First-principles data

We ran HSE06 ΔSCF on r2SCAN geometries on an O atom (neighbours Zn at 1.96 Å (which has 4 O), Zn at 2.14 Å (4 O), In at 2.14 Å (6 O), In at 2.21 Å (3 O); 2.95 Å from the defect) at an O vacancy (charge 0; the missing O was bonded to 2 In and 1 Zn; nearest metals In at 1.6 Å, In at 1.9 Å, Zn at 3.4 Å, Zn at 3.4 Å and Zn at 3.5 Å) in underdense amorphous InGaZnO4 of density 5.53 g/cm³ (remark: not checked against measurements; a learned potential made the glass) and found that its O 1s chemical shift in binding energy, referenced to the average of all O sites in the defect-free film is -0.16 eV.